Co1 Fe1 Ni3 (No. 63) by PET-OMat-S (machine-learned potential) => volume 11.0 Å³/atom
Ca1 Ga1 Pb1 (No. 194) by PBEsol => volume 25.9 Å³/atom
Co2 Fe7 (No. 164), biaxial ε_∥ = +0.5%, (0001) plane by optPBE-vdW => volume 11.7 Å³/atom
Ti1 V2 W1 (No. 71) by r²SCAN => volume 14.8 Å³/atom
Hf1 N4 V1 Zr2 (No. 8), +1.5% [100] uniaxial strain by r²SCAN => volume 11.4 Å³/atom
Ca4Ag3Ge (R-3m), +0.8% uniaxial strain along [11-20] by PBEsol => volume 23.8 Å³/atom
Br1 H4 K5 (No. 166) by TPSS => volume 26.1 Å³/atom
Ni3 Pd1 Si2 (No. 187) by PET-OMat-S (machine-learned potential) => volume 12.0 Å³/atom
Ga6PAs5 (C2), +2% uniaxial strain along [100] by GFN1-xTB (tight binding) => volume 23.9 Å³/atom
Mn5 Ru1 (No. 189) by PBEsol => volume 10.9 Å³/atom
Hf2 Ni1 Sb1 Ti4 (No. 6), biaxial ε_∥ = -0.8%, (100) plane by r²SCAN => volume 17.4 Å³/atom
silane (SiH4) (No. 217) by r²SCAN+D3(BJ) (remark: doubtful: two programs disagree under rVV10) => volume 13.2 Å³/atom